Simulation summary

| formula | system | functional | remark | result |
|---|---|---|---|---|
| one Rh atom on free-standing monolayer 1T-HfSe2 with one Se vacancy in the upper face | where it lands from below | r2SCAN+rVV10 | the spin state depends on the k-mesh | Hirshfeld magnetic moment of Rh 0.00 μB; total magnetization 1 μB |
| SiBr3CH3 adsorbed on the (10-12) facet of NbSi2 with Si as the terminating layer | - | detailed balance with unit sticking on optB88-vdW//rev-vdW-DF2 | the same calculation in rev-vdW-DF2 missed its lab check on binding energies | log10 of the desorption rate constant in s⁻¹ at 200 °C 11.5; log10 of the desorption rate constant in s⁻¹ at 300 °C 12.4; log10 of the desorption rate constant in s⁻¹ at 400 °C 12.9 |
| the gas-phase reaction TaO(NEtMe)3 → TaO(NEtMe)2 + NEtMe | - | a collision-limit estimate on PBE0-D3(BJ) | not checked against measurements | log₁₀ of the upper-bound high-pressure-limit rate coefficient in s⁻¹ at 200 °C -19.9; log₁₀ of the upper-bound high-pressure-limit rate coefficient in s⁻¹ at 300 °C -12.8; log₁₀ of the upper-bound high-pressure-limit rate coefficient in s⁻¹ at 400 °C -7.9 |
| the aqueous cleavage of the Ga-O bond of Ga(OH)2(H2O)-OZn(OH)(H2O)2 (a cluster model of an oxide of In, Ga, Zn or Sn, such as IGZO or ITO) by HF2⁻ | 3 further explicit waters, etchant at 1 mol/L, a path on which the metal first binds the new group | ωB97M-V/SMD//B3LYP-D4 | this method missed its lab check; includes the metal's uptake of water; the metal may hold too few waters; forms with a further bridge, which can be much lower, were left out | electronic energy of the entrance-channel complex relative to the separated-reactant asymptote -99.8 kJ/mol; electronic energy of the first transition state (Ga-F bond formation) relative to the separated reactants -88.1 kJ/mol; ΔE_el of the intermediate vs. separated reactants (scissile bond intact, new non-aqua ligand on the metal) -98.0 kJ/mol; second-step (Ga–O bond scission) transition-state electronic energy relative to the reactants at infinite separation -72.4 kJ/mol; E_el(product complex) − E_el(separated reactants) -94.8 kJ/mol |
| decomposition step of surface-bound cyclic C(CHCH)CHCHCHCH to cyclic C(CCH)CHCHCHCH plus adsorbed H on Al/Co-terminated CoAl(110) | - | harmonic transition-state theory on rev-vdW-DF2 | this method missed its lab check on barriers | log10 k_f(200 °C) in s⁻¹ 6.9; log10 k_f(300 °C) in s⁻¹ 8.0; log10 k_f(400 °C) in s⁻¹ 8.8; log₁₀(k_−1/s⁻¹), reverse step, per site with θ = 1 for each reacting adsorbate, T = 300 °C 3.5 |
| S at the Σ11 [1-10] symmetric tilt grain boundary with (332) boundary plane in fcc Cu | interstitial solute, areal density 0.83 nm⁻² | DFT-r2SCAN | - | d_min(S-Cu) 2.23 Å; Bader-analysis charge state of the sulfur solute (negative = electrons gained) -0.83 e; dilation normal to the GB plane relative to the clean GB 0.09 Å |
| hydrogen-occupied oxygen vacancy (one H) in amorphous InGaZnO4 | H bound to Ga/Zn at 1.63/1.77 Å, q = 0, no O closer to H than the one at 2.70 Å | DFT-r2SCAN | a learned potential made the glass | Bader charge of the hydrogen atom -0.43 e |
| β-trisilicon tetranitride | (P_{Si}–P_{Si}) defect complex, charge -2, atom: P with 2 N at 1.79 to 1.80 Å and 1 Si at 2.23 Å, part of the defect | r2SCAN ΔSCF | such values missed their lab check, which had only other elements | P 2p XPS chemical shift vs. P on the Si site (q = +1) -6.61 eV; initial-state P 2p binding-energy shift with respect to the P_Si defect with charge +1 -6.31 eV; final-state relaxation contribution to the P 2p BE shift (reference: P on the Si sublattice at charge +1) -0.30 eV |
| near-interface regular Zn–O bond, a-Al2O3 on a-InGa3Zn2O8 | 0.5 Å into the amorphous InGa3Zn2O8 from interface 2, total charge 0, reaction: Zn-O + H2 → Zn-H + H-O | RPBE | one path at one site in one model; the H2 is bound to the site; not checked against measurements | backward barrier 0.08 eV |
| OH-terminated amorphous SiO2 (4.1 OH nm⁻²) | tricarbonyl(cycloheptatriene)molybdenum adsorbed on a full inhibitor layer of acetic acid (bound by AcOH + OH* → C2H3O2* + H2O; 3.4 per nm²), less one molecule per cell,, 1.45 nm² of surface per supercell | transition-state theory on optB88-vdW//r2SCAN+rVV10 | not checked against measurements; one patch of a glass that a learned potential made; the slab has a lower form; with estimated vibrations | Arrhenius activation energy of molecular desorption at 250 °C 0.89 eV; log10 of the molecular desorption rate constant in s⁻¹ at 150 °C 7.3; log10 of the molecular desorption rate constant in s⁻¹ at 250 °C 9.4; log10 of the molecular desorption rate constant in s⁻¹ at 350 °C 10.7 |
| clean (0001) surface of ruthenium | reaction Ru(chd)(CO)3 → C9H7O3Ru* + H* (by C-H scission; Ru(chd)(CO)3 = tricarbonyl(1,3-cyclohexadiene)ruthenium) at a full inhibitor layer of ethanol (bound by EtOH → C2H5O* + ½ H2; 5.7 per nm²), less one molecule per cell,, 10 Pa gas pressure, 1.57 nm² cell | transition-state theory on optB88-vdW//r2SCAN+rVV10 | not checked against measurements; an unconfirmed saddle; the inhibitors move aside, over an unknown barrier; with estimated vibrations | Arrhenius E_a of the reaction from the adsorbed state at 250 °C 1.07 eV; lg(k/s⁻¹) for the reaction starting from the adsorbed state, 250 °C -0.1; log10 of the rate constant of the reverse reaction in s⁻¹ at 250 °C 5.3; lg of the reactive collision probability at the surface at 250 °C -10.8 |
| amorphous oxide with a metal composition of In:Ga:Zn = 1:1:2 | O atom (bonded to 2 In, 1 Ga and 1 Zn at 1.86 to 2.26 Å), quenched structure 6, no defects | LAK on r2SCAN geometries | such values missed their lab check; a learned potential made the glass | ¹⁷O quadrupolar coupling constant C_Q -2.29 MHz |
| bare Rh(111) | O atom (in OS; bonded to S) of reacted SOCl2 (split into OS (on Rh) and 2 × Cl (on Rh)), coverage 1.01 per nm² | PBEsol ΔSCF on r2SCAN+rVV10 geometries | not checked against measurements; other products may be lower | BE(O 1s) + Φ(adsorbate-free surface) − BE(O 1s, O bonded to S in SOCl2 gas) -3.88 eV |
| OH-terminated amorphous Al2O3 (7.2 OH nm⁻²) | reaction Ru(tmm)(CO)3 → Ru(tmm)(CO)2* + CO (Ru(tmm)(CO)3 = tricarbonyl(trimethylenemethane)ruthenium) at a full inhibitor layer of bis(dimethylamino)dimethylsilane (bound by SiMe2(NMe2)2 + H* → SiC4H12N* + C2H7N; 1.8 per nm²), less one molecule per cell,, 10 Pa gas pressure, 1.11 nm² cell | transition-state theory on rev-vdW-DF2//r2SCAN+rVV10 | not checked against measurements; an unconfirmed saddle; one patch of a glass that a learned potential made; the slab has a lower form; with estimated vibrations | log10 of the net turnover frequency in s⁻¹ at 150 °C, neglecting competing reactions -11.4; log10 of the net turnover frequency in s⁻¹ at 250 °C, neglecting competing reactions -9.3; log10 of the net turnover frequency in s⁻¹ at 350 °C, neglecting competing reactions -7.8 |
| water interstitial (H2O or 2 OH) in amorphous In-Ga-Zn oxide of atomic ratio In:Ga:Zn = 1:2:1 | at a site beside a void where it rests at charge 0 as two hydroxyls, with O bonded to Ga at 1.92 Å, Ga at 2.03 Å, and O bonded to Ga at 1.92 Å, Ga at 2.03 Å | DD-PBE0 | a learned potential made the glass; not checked against measurements, and a related check on crystals missed; one site in one model; includes a lasting rearrangement of the glass | energy change on splitting the molecule into two hydroxyl groups -0.40 eV |
| amorphous In-Zn-O with In:Zn = 5:1 | O atom (bonded to 3 In; to 4 In without the defect; 2.98 Å from the defect) at interstitial H (charge -1; as H on metal; nearest metals In at 1.8 Å, In at 2.6 Å, In at 2.7 Å, In at 3.0 Å and In at 3.1 Å) | DFT-r2SCAN | not checked against measurements; a learned potential made the glass; usually not the lowest form at this charge; without the cell's charged background, about 0.2 eV higher per unit of positive charge; with the core hole its sign may differ | O 1s XPS binding energy shift (initial-state approximation) referenced to the mean of all O sites in the defect-free film -0.40 eV; initial-state O 1s core-level shift (CLS) from the same atom's binding energy in the pristine structure 0.01 eV |
| aqueous cleavage of the Si-H bond of SiH(SiH3)2-H (a cluster model of silicon) by HF with H3O⁺ | 1 M pre-complexed etchant, +3 explicit H2O, direct reaction, no adduct formed | PBE0-D3(BJ)/SMD//B3LYP-D4 | this method missed its lab check; the change with temperature is unreliable | log10 of the pseudo-first-order Eyring rate constant per bond in s⁻¹ at 80 °C and 1 mol/L preassociated etchant -3.2 |
| polar dissociation of an isolated C4H2 molecule to CHCC⁺ and CH⁻ by electron impact | parent molecule: butadiyne | ωB97M-V//ωB97X-D3(BJ) | not checked against measurements | reaction threshold energy from thermochemistry at 0 K 16.58 eV |
| clean Si(001)-2×1 | neutral N atom on Si's site, 2.36 nm² cell | HSE06-D3(BJ)//r2SCAN+rVV10 | r2SCAN+rVV10 missed its lab check; includes a rearrangement of the surface; its electronic state is in doubt | ΔE(9→top), negative when favorable -2.29 eV; E(layer 3, between dimer rows) − E(layer 9) 0.18 eV; E(layer 3, under a dimer row) − E(layer 9) -1.3 eV; ΔE(9→4) between dimer rows, negative when favorable 0.15 eV; E_seg, 9th → 4th layer, under a dimer row (negative if favorable) -1.38 eV; E(layer 6) − E(layer 9) 0.19 eV |
| an isolated pair of neutral F and Ni atoms | lowest electronic state found, head-on collision, by centre-of-mass energy | scalar-relativistic PBE0 | not checked against measurements | distance of closest approach at 1 eV 1.298 Å; distance of closest approach at 3 eV 1.251 Å; distance of closest approach at 10 eV 1.144 Å; distance of closest approach at 30 eV 0.990 Å; distance of closest approach at 100 eV 0.771 Å; distance of closest approach at 300 eV 0.572 Å |
| chromium-doped wurtzite AlN (16.7% of cation sites) | σ = 0, Al40Cr8N48 SQS (one configuration), lowest path found for P reversal of 48 f.u., no constraint on the path | DFT-PBEsol | not checked against measurements; an electronic state is unsure | energy barrier for polarization reversal 80.0 meV per formula unit |
| product complex of the gas-phase reaction Hf(CH3O)(MeCp)2(CH3) + HOSiH2OSiH2OH → Hf(OSiH2OSiH2OH)(CH3O)(MeCp)(CH3) + MeCpH | singlet; second reactant: a molecular model of a pair of neighbouring silanols; surface modeled: silica; MeCpH: 1-methylcyclopentadiene | PW6B95-D3(BJ)//ωB97X-D3(BJ) | not checked against measurements | enthalpy change from the free reactants at 298 K -70.7 kJ/mol |
| wurtzite GaN with B on 4.17% of the cation sites | (0001) film at +3% biaxial strain, one quasi-random Ga46B2N48 cell, lowest unconstrained path found for polarization reversal in 48 formula units | r2SCAN+rVV10 | - | V_TS per cation 23.39 Å^3; saddle-point c/a ratio 1.580; calculated bandgap energy (at the transition state) 1.99 eV |
| Si(100)-2×1 surface saturated with H–Si–Si–OH dimers, all oriented the same way within a row | Cl atom (in AlCl; bonded to Al) of the adsorbed product of the step O-H* + O-AlCl2* → (O)2AlCl* + HCl (earlier: AlCl3 monomer binds at O-H and loses Cl as HCl), surface coverage 0.85 nm⁻² | HSE06 ΔSCF on r2SCAN+rVV10 geometries | not checked against measurements; the product may have lower forms | ΔE_B(Cl 2p3/2) relative to Al-bonded Cl in AlCl3 gas -1.64 eV |